{"formula": "GaN(0001) surface with spectator H adatoms away from the reaction site", "case": "reaction H2(g) + CH3* → H* + CH4(g) (exchange with a surface group; the molecule's H atom bonds to the surface group's C atom, and the rest of the molecule stays on the surface) at a surface Ga atom, H adatoms at 0.75 per surface atom, one of them on an adjacent Ga, 1.05 nm² cell", "xc": "transition-state theory on ωB97M-V//r2SCAN+rVV10", "remark": "not checked against measurements", "decadic logarithm of the rate per available site in 1/s, from the gas phase over the barrier, at 1 Torr and 700 °C": -1.8, "decadic logarithm of the rate per available site in 1/s, from the gas phase over the barrier, at 1 Torr and 900 °C": -0.9, "decadic logarithm of the rate per available site in 1/s, from the gas phase over the barrier, at 1 Torr and 1100 °C": -0.3}
{"formula": "β1-NiZn", "sg": "P4/mmm", "xc": "r2SCAN+rVV10//rev-vdW-DF2", "remark": "not checked against measurements", "Gibbs energy of formation, harmonic approximation, 200 °C [eV atom⁻¹]": -0.237, "Gibbs energy of formation, harmonic approximation, 300 °C [eV atom⁻¹]": -0.233, "Gibbs energy of formation, harmonic approximation, 400 °C [eV atom⁻¹]": -0.229}
{"formula": "clean (110) surface of NiAl", "case": "surface Ni atom (bonded to 6 Al and 4 Ni, and to Cl of the adsorbate; 0.2 Å below the adsorbate-free surface's top heavy atom; one of 2 alike) beside reacted SiMeCl3 (split into CH3Cl2Si (on Ni) and Cl (on Al and Ni)), θ = 1.08 nm⁻²", "xc": "r2SCAN on r2SCAN+rVV10 geometries", "remark": "other products may be lower", "atoms-in-molecules (AIM) charge on Ni in the ground state [e]": -1.42, "Bader charge on core-ionised Ni, counting the hole's positive charge [e]": -0.64}
{"formula": "HNMe2 adsorbed on hydroxylated anatase TiO2(001), with 4.7 terminal OH per nm²", "case": "coverage 0.78 per nm², reacted: C2H8N (with H from the surface, unbound)", "xc": "HSE06-D3//r2SCAN+rVV10", "remark": "not checked against measurements; the real surface's reconstruction is left out; other products may be lower", "reactive adsorption energy E_ads vs. gas-phase adsorbate (more negative = stronger binding) [eV]": -1.37}
{"formula": "H₂O₂-induced oxidation in water of the Ge–Si linkage in a Ge(SiH₃)(OH)₂–SiH₃ cluster representing SiGe", "case": "stepwise oxidation mechanism, 3 additional explicit waters, etchant concentration 1 mol/L", "xc": "LC-ωPBE-D3(BJ)/SMD//B3LYP-D4", "remark": "this method missed its lab check", "Gibbs free energy of the product complex relative to the separated reactants at 25 °C [kJ/mol]": -435.4}
{"formula": "wurtzite-structure AlN with 50% of its cation sites occupied by In", "case": "zero stress, one Al₂₄In₂₄N₄₈ special quasirandom structure (SQS), single-domain", "xc": "r²SCAN", "remark": "not checked against measurements", "piezoelectric coefficient e33 [C m⁻²]": 1.27, "piezoelectric coefficient e31 [C m⁻²]": -0.57, "piezoelectric coefficient e15 [C m⁻²]": -0.38, "effective piezoelectric stress coefficient e31,f of a clamped film [C m⁻²]": -0.99}
{"formula": "α-cristobalite SiO2(101) with 4.9 single silanols per nm²", "case": "surface O atom (bonded to Si, and to In of the adsorbate; 0.5 Å below the adsorbate-free surface's top heavy atom) beside the adsorbed product of the step In-O-H* + Hf(NMe2)4 → In-O-Hf(NMe2)3* + HNMe2 (earlier: InMe3 binds at O-H and loses Me as CH4, then H2O replaces the grafted group's Me with OH, releasing CH4 (twice)), coverage 0.61 per nm²", "xc": "r2SCAN on r2SCAN+rVV10 geometries", "remark": "the product may have lower forms", "atoms-in-molecules (AIM) charge on O in the ground state [e]": -1.48, "Bader charge on core-ionised O, counting the hole's positive charge [e]": -0.84}
{"formula": "H at the Σ5 (310)[001] symmetric tilt boundary in body-centred cubic Mo", "case": "GB solute coverage = 1.27 atoms nm⁻²", "xc": "r²SCAN", "remark": "this method missed its lab check", "segregation energy at the most stable site, relative to the most stable site in bulk Mo (negative = bound) [eV]": -0.77}
{"formula": "face-centered cubic Co", "case": "silicon at a substitutional site", "xc": "PBEsol", "on-site magnetic moment of the solute [μB]": -0.1, "difference in total spin moment between the defective and perfect supercells, M(defect) − M(perfect) [μB]": -3.6}
{"formula": "wurtzite AlN", "case": "diffusion of interstitial hydrogen, path: the lowest for long-range travel along one line, charge -1", "xc": "HSE06", "remark": "not checked against measurements", "lowest principal value of the elastic dipole difference, saddle point minus orientation-averaged ground state (positive = expansive) [eV]": -10.5, "ΔP2 (ΔP1 ≤ ΔP2 ≤ ΔP3), principal values of the saddle-point elastic dipole minus the orientation-averaged ground-state dipole, positive = expansive [eV]": 6.9, "highest principal value of the activation elastic dipole tensor (saddle point minus orientation-averaged ground state, positive for expansion) [eV]": 6.9}
{"formula": "ZrC", "sg": "Fm-3m", "case": "Cu migration by the vacancy mechanism, on Zr's site, paired with a vacancy of Zr", "xc": "optB86b-vdW on r2SCAN geometries", "remark": "the same calculation in r2SCAN missed its lab check; a lower path may be missing", "Ea for diffusion at constant cv [eV]": 0.93}
{"formula": "the intermediate in the aqueous cleavage of the Si-O bond of SiF-O at a corner of the cage Si4O6, whose other corners bear H (a cluster model of SiO2) by F⁻", "case": "3 further explicit waters, etchant at 1 mol/L, associative path; at this point: adduct", "xc": "ωB97M-V/SMD//B3LYP-D4", "WBI of the Si–O bond to the leaving group": 0.51, "central Si atomic charge (IAO) [e]": 1.96, "IAO atomic charge on the departing O atom [e]": -1.02}
{"formula": "amorphous Si3N4 with 4.3 NH2 and 4.3 NH per nm², carrying the product of N-H* + Ru(C6H6)(chd) → N-Ru(C6H6)(chd·H)*", "case": "reaction Ru(C6H6)(chd·H)* + H2 → RuH(C6H6)* + chd·H2, 1.16 nm² cell, gas at 10 Pa", "xc": "transition-state theory on rev-vdW-DF2//r2SCAN+rVV10", "remark": "not checked against measurements; a lower path may exist; a spin crossing wasn't calculated; its edge-sharing tetrahedra may be unusually reactive; one patch of a glass that a learned potential made; other bonds change too; the precursor's own reaction is doubtful; the product can fall back, so it assumes a further step that takes 1 s; the slab has a lower form; with estimated vibrations", "log10 of the net rate per site in s⁻¹ at 150 °C, for this reaction in the absence of competing ones": -6.4, "log10 of the net rate per site in s⁻¹ at 250 °C, for this reaction in the absence of competing ones": -7.2, "log10 of the net rate per site in s⁻¹ at 350 °C, for this reaction in the absence of competing ones": -6.7, "log10 of the net rate per site in s⁻¹ at 450 °C, for this reaction in the absence of competing ones": -4.8}
{"formula": "a single Cu adatom at a close-packed step, with Al in every second site of its edge, of Cu(100)", "xc": "transition-state theory on RPBE with r2SCAN+rVV10's prefactor", "remark": "the same calculation in r2SCAN+rVV10 missed its lab check on barriers; the added element's arrangement is assumed", "single-path rate of adatom descent at the step via the hopping mechanism at 25 °C [s⁻¹]": 8700, "single-path rate of adatom descent at the step via the hopping mechanism at 100 °C [s⁻¹]": 480000, "single-path rate of adatom descent at the step via the hopping mechanism at 250 °C [s⁻¹]": 4.6e+07, "single-path rate of adatom descent at the step via the hopping mechanism at 400 °C [s⁻¹]": 5.8e+08}
{"formula": "wurtzite Al₀.₆₇Sc₀.₃₃N(0001) capacitor with short-circuited Mo(110) electrodes", "case": "8 cation planes thick, ordered alloy with zigzag chains of the rarer cation, bcc Mo strained to fit the film, abrupt single-domain model, with 1 N added for each outermost cation at its top interface, polarized toward the top interface", "xc": "HSE06 band edges on the r2SCAN+rVV10 line-up", "remark": "this method missed its lab check", "electron SBH at the interface on the tail side of the polarization vector [eV]": 1.46, "electron SBH at the interface on the head side of the polarization vector [eV]": 2.39, "hole injection barrier at the electrode from which the polarization points away [eV]": 2.86, "hole barrier Φh at the interface with positive bound polarization charge [eV]": 1.93}
{"formula": "aqueous conversion of [Ga(C2H4NO2)(H2O)4]²⁺ (octahedral, singlet, ligand bound by 1 O on N and 1 carbonyl O, protonated at amide N) to [Ga(C2H5NO2)(OH)(H2O)4]²⁺ (octahedral, singlet, ligand bound by 1 carbonyl O, protonated at O on N and amide N)", "case": "balanced by liquid water; ligand, in any protonation state: acetohydroxamate", "xc": "r2SCAN-D4/SMD//B3LYP-D4 with no outer waters", "remark": "not checked against measurements", "standard Gibbs energy change at 25 °C [kJ/mol]": 27.6}
{"formula": "bare tungsten(110)", "case": "tricarbonyl(cycloheptatriene)molybdenum adsorbed on a full inhibitor layer of bis(dimethylamino)dimethylsilane (bound by SiMe2(NMe2)2 → SiC4H12N* + C2H6N*; 1.3 per nm²), less one molecule per cell,, 1.48 nm² of surface per supercell", "xc": "transition-state theory on rev-vdW-DF2//r2SCAN+rVV10", "remark": "not checked against measurements; the adsorbed molecule has taken so much charge that it has all but reacted; with estimated vibrations", "kB T² d ln k_des/dT for molecular desorption at 250 °C [eV]": 4.84, "log10 of the molecular desorption rate constant in s⁻¹ at 150 °C": -36.0, "log10 of the molecular desorption rate constant in s⁻¹ at 250 °C": -25.0, "log10 of the molecular desorption rate constant in s⁻¹ at 350 °C": -17.5}
{"formula": "first transition state in the aqueous cleavage of the Si-O bond of Si(OH)3-OB(OH)2 (a cluster model of borosilicate glass) by water (helped by H3PO4)", "case": "3 further explicit waters, etchant at 1 mol/L, associative path; at this point: Si-O forms", "xc": "B3LYP-D4/C-PCM", "Si–O(leaving group) distance [Å]": 1.676, "imaginary frequency magnitude [1/cm]": 152, "forming Si–O bond distance [Å]": 2.279, "∠(incoming group···central atom–leaving group) [deg]": 177}
{"formula": "Pca2_1 Hf₀.₅Zr₀.₅O₂:Ge with 3.12% Ge on the cation sublattice and 1.56% uncompensated O vacancies on the O sublattice", "case": "zero external stress, single Zr₁₆Hf₁₅GeO₆₃ SQS cell, concerted ferroelectric switching by O migration across the cation layers via Pbcm", "xc": "r2SCAN+rVV10", "remark": "not checked against measurements", "ΔEsw (switching barrier) [meV per formula unit]": 143.7, "relative energy of the reversed state (initial state = 0, dopants not redistributed) [meV per formula unit]": 1.3, "½ΔP on switching, c-axis component [μC cm⁻²]": 69.0}
{"formula": "bare Pt(111)", "case": "MoO2Br2 adsorbed, 1.07 nm² cell, gas at 10 Pa", "xc": "transition-state theory on r2SCAN+rVV10", "remark": "its electronic state is in doubt; the adsorbed molecule has a nearly broken bond", "log10 θeq of the intact molecule at 250 °C, neglecting reactions": 0.0}
{"formula": "the reactant complex of the gas-phase protolysis NbCl5 + H2O2 → Nb(OOH)Cl4 + HCl", "case": "singlet", "xc": "PBE0-D3(BJ)//ωB97X-D3(BJ)", "remark": "not checked against measurements", "298 K enthalpy referenced to the isolated reactants [kJ/mol]": -57.4}
{"formula": "cubic LaIrSi", "sg": "P2₁3", "case": "after r2SCAN structural relaxation", "xc": "LAK", "specific Sharvin conductance, (001) plane [×10¹⁵ S/m²]": 0.209, "specific Sharvin conductance, (110) plane [×10¹⁵ S/m²]": 0.221, "specific Sharvin conductance, (111) plane [×10¹⁵ S/m²]": 0.231}
{"formula": "gas-phase electron-impact dissociative ionization HfCl₃(OH) + e⁻ → OH⁺ + HfCl₃ + 2e⁻", "xc": "r2SCAN-D4//ωB97X-D3(BJ)", "remark": "not checked against measurements", "0 K thermochemical limit for the reaction [eV]": 18.67}
{"formula": "polar dissociation of an isolated TaFCl₂ molecule to TaFCl⁺ and Cl⁻ by electron impact", "xc": "B2GP-PLYP-D3(BJ)//ωB97X-D3(BJ)", "remark": "not checked against measurements; a ground state's spin is unsure", "0 K thermochemical limit for the reaction [eV]": 9.27}
{"formula": "polar dissociation of an isolated Ga(O)H molecule to GaO⁺ and H⁻ by electron impact", "xc": "ωB97M-V//ωB97X-D3(BJ)", "remark": "not checked against measurements; unsure, as CCSD(T) disagrees", "0 K thermochemical limit for the reaction [eV]": 11.98}
{"formula": "EtCOOH adsorbed on bare cubic TaN(100), distorted", "case": "coverage 0.65 per nm², intact", "xc": "r2SCAN+rVV10", "remark": "the thin slab distorts; the surface is metastable, as it has a lower form; at best metastable, as a reacted form is lower in r2SCAN+rVV10", "Bader charge on the adsorbate (net, positive for electron loss) [e]": -0.38, "ΔWF on adsorption [eV]": -0.27}
{"formula": "one O2 molecule on free-standing graphene with a six-atom hole (one ring) whose 6 rim atoms are replaced by N", "xc": "RPBE-D3(0) on r2SCAN+rVV10 geometries", "remark": "r2SCAN+rVV10 missed its lab check on the few such cases measured; partly strain, at r2SCAN+rVV10's lattice constant", "energy at the translocation transition state relative to the isolated gas species and membrane [eV]": 0.254, "diffusion barrier through the sheet, starting from the physisorption site [eV]": 0.37}
{"formula": "clean (111) surface of iridium", "case": "surface Ir atom (bonded to 9 Ir, and to O of the adsorbate; 0.1 Å above the adsorbate-free surface's top heavy atom) beside intact adsorbed EtOH, θ = 0.98 nm⁻²", "xc": "RPBE ΔSCF on r2SCAN+rVV10 geometries", "Ir 4f7/2 core-electron binding energy (CEBE) from EF on a scale anchored to one measured line [eV]": 60.62, "iridium 4f7/2 core-electron binding energy shift (ΔCEBE) from the same level in the substrate [eV]": -0.19}
{"formula": "wurtzite-structure Al₀.₈₃Sc₀.₁₇N with 2.08% of its cation sites occupied by La", "case": "fully relaxed, single Al₃₉Sc₈LaN₄₈ SQS", "xc": "PBEsol", "remark": "not checked against measurements", "cell length a [Å]": 3.201, "unit-cell parameter c [Å]": 5.036}
{"formula": "Ta", "sg": "Im-3m", "case": "free-standing 0.49 nm diameter [111] nanowire, 3 atoms per repeat", "xc": "PBEsol on rescaled r2SCAN geometries", "remark": "functionals differ widely on its moments", "g(EF), electronic density of states per atom at the Fermi level [states/(eV atom)]": 1.46}
{"formula": "gas-phase dissociative electron attachment e⁻ + Cu(PMe3) → Cu⁻ + PMe3", "xc": "CCSD(T)//ωB97X-D3(BJ)", "remark": "not checked against measurements", "0 K thermochemical limit for the reaction [eV]": -0.29}
{"formula": "the reaction AlH(CH3)2* + IrF6* → AlH(CH3)2F* + IrF5* on Al/Ir-terminated IrAl(110)", "xc": "harmonic transition-state theory on r2SCAN+rVV10//rev-vdW-DF2", "remark": "the same calculation in rev-vdW-DF2 missed its lab check on barriers; a bond is so stretched that an adsorbate may be little more than its pieces; the barrier may be far too high, as the path may not begin at the reactant's lowest pose; the saddle is mainly another motion than the bond's breaking; further bonds break past the saddle", "log10 of the reverse rate constant in s⁻¹ at 300 °C, per site at unit coverages": -19.6}